Simulation summary

Compound & Space group & Case & Method & Result \\
\hline
LaY3Pt4Bi4 & Cm, No. 8 & +1.2% (001) biaxial strain & PET-OMAD-S (machine-learned potential) & atomic volume 25.5 Å3/atom \\
InS & - & sheet & DFT-PBEsol & calculated smallest valence-to-conduction band gap at the same k-point 2.005 eV \\